r2SCAN predicts that MoFeIrPb [R3m] (remark: doubtful) has an energy of formation of 0.46 eV per atom.
AM05 gives Rb2BaPb2Te4 [C2/m] (remark: doubtful: it includes the strain energy of another functional's geometry) an energy of formation of -0.95 eV per atom.
PET-OMAD-S (machine-learned potential) predicts that BeZnGe2N4 [Aem2] has an energy of formation of -0.48 eV per atom.
PBEsol predicts that Pt4Co2PdNi [Amm2] has an energy of formation of -0.01 eV per atom.